DFT results

EuIr$_{2}$P (R-3m, No. 166) / r2SCAN meta-GGA / shear elastic modulus: 77 GPa / Young's modulus (Y): 200 GPa
BaPb$_{2}$F$_{6}$ (I4/mmm, No. 139) / r2SCAN meta-GGA / shear elastic modulus: 25 GPa / Young's modulus (Y): 66 GPa
Nb$_{5}$Ga$_{4}$ (P6$_{3}$/mcm, No. 193) / DFT (PBE) / shear elastic modulus: 90 GPa / Young's modulus (Y): 226 GPa
Sc$_{2}$Ni$_{3}$Si (P6$_{3}$/mmc, No. 194) / r2SCAN meta-GGA / shear elastic modulus: 84 GPa / Young's modulus (Y): 214 GPa
Zr$_{4}$NiIr (I422, No. 97) / r2SCAN meta-GGA / shear elastic modulus: 25 GPa / Young's modulus (Y): 71 GPa
LiGdCl4 (I41/a) / r2SCAN meta-GGA / shear elastic modulus: 13 GPa / Young's modulus (Y): 35 GPa
hexagonal WC (P-6m2, No. 187) / DFT (PBE) / shear elastic modulus: 281 GPa / Young's modulus (Y): 679 GPa; vs experiment: shear modulus = 282 GPa (hexagonal), Young's modulus = 696 GPa (simple hexagonal)
CuPdO2 (Pmna) / r2SCAN meta-GGA / shear elastic modulus: 41 GPa / Young's modulus (Y): 115 GPa